First-principles data

diamond cubic silicon, substitutional beryllium dopant, charge -1, spin 1/2, about C3v symmetry, nucleus: Si with 4 Si at 2.36 to 2.37 Å, 3.93 Å from the atom with the most spin, mean of 3 alike by DD-PBE0 on HSE06 geometries (remark: probably depends on the cell's size) → Voronoi spin population of the atom 0.024 electrons
4H-SiC (space group P63mc), O on C's site, 4H polytype, charge +1, spin 1/2, on the hexagonal site of C, about Cs symmetry, nucleus: Si with 4 C at 1.87 to 1.89 Å, 2.89 Å from the atom with the most spin, mean of 2 alike by PBEsol on HSE06 geometries → Voronoi spin population of the atom 0.027 electrons
monoclinic hafnium oxide (space group No. 14), oxygen self-interstitial, charge +1, spin 1/2, about C1 symmetry, nucleus: Hf with 8 O at 2.08 to 2.28 Å, 2.17 Å from the atom with the most spin by DD-PBE0 on HSE06 geometries → Voronoi spin population of the atom -0.012 electrons